First-principles data

crystal  space group  case  functional  remark  result  lab value
AgSiF6  P-1  -  DFT (PBE)  -  formation energy -2.28 eV/atom  -
MgNbC2  P4/mmm  -  MACE-MPA-0 (machine-learned potential)  -  volume 11.4 Å³/atom  -
Sn3SiO8  Cmmm  +2% biaxial strain in the (100) plane  MACE-MPA-0 (machine-learned potential)  -  volume 11.7 Å³/atom  -
Al4PSbAs2  I-4  +2.4% biaxial strain in the (001) plane  DFT (PBEsol)  -  lattice constant a 5.887 Å; lattice constant c 11.18 Å; density 3.517 g/cm³; mean distance to the nearest neighbour 2.466 Å; shortest distance from As to its first shell of neighbours 2.469 Å; longest distance from As to its first shell of neighbours 2.510 Å  -
Pb2ZrTiO6  P4mm  -  SCAN  -  volume 13.5 Å³/atom  -
ScCu3In2O6  C2/m  +0.8% biaxial strain in the (001) plane  WC  doubtful  hole mass (harmonic mean over directions) 2.916 m_e  -
SnSi  Pmma  -  PET-OMAD-S (machine-learned potential)  -  lowest optical phonon at the zone centre (negative if imaginary) 59.58 cm⁻¹  -
TaNbCo4  F-43m  no spin  DFT (PBEsol)  -  volume 12.2 Å³/atom  -
Pb2AsTaO6  Amm2  -  DFT (PBE)  doubtful: it includes the strain energy of another functional's geometry  formation energy -1.66 eV/atom  -
hexagonal close-packed Tm  -  +3% biaxial strain in the (0001) plane, other dimensions held  DFT-LDA  doubtful: the result may have an error that comes from the set-up or the analysis  density of states within about 0.2 eV of the Fermi level 10.79 states/eV per atom; mean Fermi velocity 0.335 10⁵ m/s; spin polarisation near the Fermi level -90.61 %  -
BiSb3Se4Te2  -  atomically thin sheet  DFT (PBEsol)  -  electron affinity 4.74 eV  -
In4SeS3  P1  -0.75% biaxial strain in the (001) plane  PBE+D3(BJ)  -  volume 23.6 Å³/atom  -
MnPTe3  -  atomically thin sheet  DFT-LDA  -  magnetic moment 0.31 μB/atom  -
CaZrAg2Pb2  P-62m  -  DFT (PBE)  doubtful  shear modulus (Hill average) 27.88 GPa; Young's modulus (Hill average) 72.67 GPa; elastic constant C11 96.35 GPa; elastic constant C12 43.54 GPa; elastic constant C13 46.69 GPa; elastic constant C33 87.44 GPa  -
Al3PAsSb  P3m1  at 4 GPa  PBE+D2  -  electron effective mass 0.33 m_e  -
AlAsO4  P3121  -  DFT (PBE)  -  lattice constant a 5.137 Å; lattice constant c 11.48 Å; density 3.150 g/cm³; mean distance to the nearest neighbour 1.720 Å; shortest distance from As to its first shell of neighbours 1.708 Å; longest distance from As to its first shell of neighbours 1.712 Å  a = 5.022, c = 11.215 Å (α-quartz structure, 173 K, diffraction), density 3.32 g/cm³ (alarsite)
Te-I  -  +2.4% uniaxial strain along [1-100], other dimensions held  DFT (PBEsol)  -  lowest optical phonon at the zone centre (negative if imaginary) 79.49 cm⁻¹  -
HfTa3NbC5  I4mm  +1.5% biaxial strain in the (100) plane, other dimensions held  DFT (PBEsol)  -  mean distance to the nearest neighbour 2.245 Å; shortest distance from Ta to its first shell of neighbours 2.230 Å; longest distance from Ta to its first shell of neighbours 2.265 Å  -
TiGe2O6  C2  -  DFT (PBEsol)  -  lowest optical phonon at the zone centre (negative if imaginary) 89.26 cm⁻¹; mean electronic relative permittivity 3.264; long-wavelength refractive index (mean over directions) 1.807  -
In2Al2P3As  Amm2  on the lattice of Ga2Al2P3As  DFT (PBEsol)  -  electron effective mass 0.29 m_e  -
SiO2  P1  -3.6% biaxial strain in the (001) plane, other dimensions held  DFT (PBEsol)  -  electron effective mass 0.58 m_e  SiO2 (amorphous): electron mass 0.5 m_e (film, tunnelling effective mass, thermally grown thin oxide, Fowler-Nordheim tunnelling)
MgHgF4  Cmmm  -  DFT-LDA  -  calculated smallest direct gap 2.139 eV  -
BiSbSe2Br2  P21/m  -  PBE+D3  -  electron effective mass 0.33 m_e  -
PbSn  P4/mmm  -  DFT (PBEsol)  doubtful  density of states within about 0.2 eV of the Fermi level 0.589 states/eV per atom; mean Fermi velocity 12.03 10⁵ m/s  -